DFT-r2SCAN run on GaNiPt₂ (space group I4/mmm, No. 139) finished: ΔHf = -0.5 eV/atom
DFT-r2SCAN run on Ba₃N₁₀ (space group C2/m, No. 12) finished: ΔHf = -0.5 eV/atom